Pd4Ag3 [No. 71] by DFT (PBEsol) => average volume per atom 15.4 Å^3/atom
Ga3Al2NP4 [No. 8] by r2SCAN meta-GGA => average volume per atom 18.2 Å^3/atom
Nb2WTiC4 [R3m] by DFT (PBEsol) => average volume per atom 10.5 Å^3/atom
Ca3Mg2Ga [No. 65] by PET-OMat-S (machine-learned potential) => average volume per atom 28.7 Å^3/atom
LaB2C6 [No. 191] by optPBE-vdW => average volume per atom 12.3 Å^3/atom
Yb4Ni8Sn3Pb [No. 123] by PET-OMat-S (machine-learned potential) => average volume per atom 17.1 Å^3/atom
PdSi3P2 [P1] by r2SCAN meta-GGA => average volume per atom 17.2 Å^3/atom
InGa5Sb3Bi2As [No. 25] by r2SCAN meta-GGA => average volume per atom 29.8 Å^3/atom
AuCu2InSn4 [No. 164] by DFT (PBEsol) => average volume per atom 21.6 Å^3/atom
Cu2CdSiS2Se2 [Fmm2] by DFT (PBEsol) => average volume per atom 20.2 Å^3/atom
TiTaIn2 [No. 123] by DFT (PBEsol) => average volume per atom 18.6 Å^3/atom
SrCaRhAgN [No. 47] by r²SCAN+SOC => average volume per atom 20.7 Å^3/atom